Calculated properties

Crystal; Symmetry; System; Theory; Remark; Result
polar orthorhombic (Pca21) Hf0.5Zr0.5O2 with Ti on 6.25% of the cation sites; -; (001) film at +2% biaxial strain, one quasi-random Hf15Zr15Ti2O64 cell, uniform polarization reversal with oxygen crossing the cation planes, through Pbcm; r²SCAN; "the same calculation in r2SCAN+rVV10 missed its lab check; real films switch at far lower fields"; "intrinsic coercive field from the path's steepest slope (forward) 15.8 MV/cm; intrinsic coercive field from the path's steepest slope (backward) 15.8 MV/cm"
a-Si3N4 slab terminated by NH2 (4.3 nm⁻²) and NH (4.3 nm⁻²); -; "reaction Mo(C6H6)2 → Mo(C6H6)* + C6H6 at a full inhibitor layer of acetic acid (bound by AcOH + NH2* → C2H3O2* + NH3; 4.3 per nm²), less one molecule per cell,, at a gas pressure of 10 Pa, in a 1.16 nm² simulation cell"; transition-state theory on ωB97M-V//r2SCAN+rVV10; "not checked against measurements; a structure isn't fully relaxed; its edge-sharing tetrahedra may be unusually reactive; one patch of a glass that a learned potential made; the slab has a lower form; with estimated vibrations"; "log10 of the net rate per site in s⁻¹, ignoring competing reactions (150 °C) -11.0; log10 of the net rate per site in s⁻¹, ignoring competing reactions (250 °C) -8.3; log10 of the net rate per site in s⁻¹, ignoring competing reactions (350 °C) -6.5"
bare W(110); -; tetrakis(tert-butoxo)hafnium adsorbed, 1.48 nm² cell; rev-vdW-DF2//r2SCAN+rVV10; this method missed its lab check on desorption; molecular adsorption energy (negative if bound) -2.69 eV
HfO2; Pca21; Zr migration by the interstitial mechanism, path: the lowest for long-range travel along one line, charge +4; HSE; "depends on the cell's size; not checked against measurements"; migration barrier 2.87 eV
OH- and H-passivated Si(100)-2×1 (one of each per dimer, OH lining one side of the row and H the other); -; "surface Si atom (bonded to H and 2 Si, and to O of the adsorbate; 1.0 Å below the adsorbate-free surface's top heavy atom) beside reacted RuO4 (split into O2Ru (on Si) and 2 × O (on Si)), surface coverage 0.85 nm⁻²"; r2SCAN on r2SCAN+rVV10 geometries; other products may be lower; "Bader charge of Si (ground state) 1.52 e; Bader charge of Si (with the core hole, counting its charge) 0.43 e"
Hf substitution at Mo paired with a neighbouring H adatom, free-standing 2D 2H-MoS2; -; -; HSE; "the same atoms are lower as another defect; such sites, shapes and spins missed their lab check"; "distance from the Hf atom to its nearest neighbour, S (charge -1) 2.47 Å; Bader charge of the Hf atom (charge -1) 1.95 e; distance from the H atom to its nearest neighbour, S (charge -1) 1.35 Å; height of the H atom above the sheet's outer atomic plane (charge -1) 1.24 Å; Bader charge of the H atom (charge -1) 0.06 e"
tetragonal tungsten disilicide; #139; point defect Mo_W; optB86b-vdW on r2SCAN geometries; "not checked against measurements; may not be converged with the cell's size"; solution energy (against bulk Mo and bulk W) -0.47 eV
orthorhombic Al1 Ge1 Sc1; #63; b > c > a; r2SCAN + Boltzmann transport with electron-phonon scattering; this method missed its lab check on Hall coefficients for a constant mean free path; "ordinary weak-field Hall coefficient at 295 K (negative if electron-like) (field along a) -1.28 ×10⁻¹⁰ m³/C; ordinary weak-field Hall coefficient at 295 K (negative if electron-like) (field along b) -3.76 ×10⁻¹⁰ m³/C; ordinary weak-field Hall coefficient at 295 K (negative if electron-like) (field along c) 5.15 ×10⁻¹⁰ m³/C; ordinary weak-field Hall coefficient at 295 K (negative if electron-like) (averaged over directions) 0.033 ×10⁻¹⁰ m³/C"